Computed values

| compound | space group | system | functional | calculated band gap [eV] | experiment |
|---|---|---|---|---|---|
| GaScAl$_{2}$N$_{4}$ | Cm, No. 8 | - | DD-r2SCANH | 3.62 | - |
| Pb$_{5}$C$_{2}$Ge$_{3}$ | R3m, No. 160 | under 4 GPa | HSE12s | 0.00 | - |
| PtAs | P-3m1 | - | r²SCAN | 0.00 | - |
| 1T-VTe$_{2}$ | P$\bar{3}$m1, No. 164 | (0001) biaxial strain, ε = -4.5% | MS0 | 0.00 | - |
| BeZnS$_{2}$ | P$\bar{4}$m2, No. 115 | - | HSE06 | 4.13 | - |
| Cs$_{3}$NaS | Pm$\bar{3}$m, No. 221 | in the unit cell of Cs$_{3}$NaSe | r²SCAN | 0.53 | - |
| HP-Bi$_{2}$O$_{3}$ | - | (10$\bar{1}$0) biaxial strain, ε = +0.8% | HSE06 | 2.76 | unstrained Bi2O3 (α, monoclinic, P21/c): band gap = 2.8 eV |
| MgZnS2 | I-42d | - | evGW0@r2SCAN | 4.65 | - |